First-principles data

| Compound | Space group | System | Method | Remark | Result |
|---|---|---|---|---|---|
| SnSiO4(010) surface | Cmmm, #65 | 9.7 Å film | PBEsol | - | mean distance to the nearest neighbour 1.846 Å; distance between the film's outermost nuclei 8.759 Å; shortest distance between two atoms 1.721 Å |
| WSSe | P-3m1 | sheet, 4 layers | PBE+D3(BJ) | - | mean distance to the nearest neighbour 2.453 Å; height between the outermost atoms 21.95 Å; mean spacing of the layers 6.208 Å |
| RuCePO(100) surface | P4/nmm, #129 | 7.9 Å film | PBEsol | - | mean distance to the nearest neighbour 2.255 Å; distance between the film's outermost nuclei 5.979 Å; shortest distance between two atoms 2.198 Å |
| Pt3Gd | - | thin (111)-oriented layer, about 9 Å thick, with Zr for the outermost Gd | PBEsol | - | mean distance to the nearest neighbour 2.776 Å; height between the outermost atoms 6.965 Å; distance from a replaced site to the nearest atom of the rest of the film 2.739 Å |
| Cs2O | R-3m | (11-20) surface, 8.5 Å film | PBE | - | mean distance to the nearest neighbour 2.662 Å; distance between the film's outermost nuclei 6.865 Å; shortest distance between two atoms 2.605 Å |
| InYN2(110) surface | P4/mmm, #123 | 7.2 Å film | PBE | - | mean distance to the nearest neighbour 2.350 Å; distance between the film's outermost nuclei 4.788 Å; shortest distance between two atoms 2.316 Å |
| Ru2Rh | C2/c | (001) surface, 10.6 Å film | LDA | - | mean distance to the nearest neighbour 2.573 Å; distance between the film's outermost nuclei 8.459 Å; shortest distance between two atoms 2.545 Å |
| NiSi2 | Fm-3m | (111) surface, 6.3 Å film | PBE | - | mean distance to the nearest neighbour 2.331 Å; distance between the film's outermost nuclei 4.444 Å; shortest distance between two atoms 2.331 Å |
| FeSeS(100) surface | Pmn21, #31 | 6.9 Å film | PBEsol | doubtful | mean distance to the nearest neighbour 2.154 Å; distance between the film's outermost nuclei 5.406 Å; shortest distance between two atoms 2.073 Å |
| Mg4I5Br3 | Cm | sheet, 2 layers | r2SCAN+D3(BJ) | - | mean distance to the nearest neighbour 2.780 Å; height between the outermost atoms 10.24 Å; mean spacing of the layers 6.784 Å |
| HgGeSe2 | Pmn21 | (100) surface, 5.9 Å film | PBEsol | - | mean distance to the nearest neighbour 2.419 Å; distance between the film's outermost nuclei 4.505 Å; shortest distance between two atoms 2.290 Å |
| InAlN2 | R-3m | (11-20) surface, 7.7 Å film | PBEsol | - | mean distance to the nearest neighbour 2.047 Å; distance between the film's outermost nuclei 6.469 Å; shortest distance between two atoms 1.919 Å |
| NiPdSi2(100) surface | P21, #4 | 13.5 Å film | PBEsol | - | mean distance to the nearest neighbour 2.358 Å; distance between the film's outermost nuclei 12.53 Å; shortest distance between two atoms 2.304 Å |
| L1₁-ordered CuPt(10-10) surface | - | 3.9 Å film | PBE | - | mean distance to the nearest neighbour 2.569 Å; distance between the film's outermost nuclei 2.409 Å; shortest distance between two atoms 2.553 Å |
| hcp Hf | P63/mmc | (10-10) surface, 8.2 Å film | PBEsol | - | mean distance to the nearest neighbour 3.038 Å; distance between the film's outermost nuclei 6.182 Å; shortest distance between two atoms 3.036 Å |
| BiSbSeTe2 | R3m, #160 | 2D sheet, 2 layers | PBE+D3(BJ) | - | mean distance to the nearest neighbour 3.013 Å; height between the outermost atoms 17.05 Å; mean spacing of the layers 9.900 Å |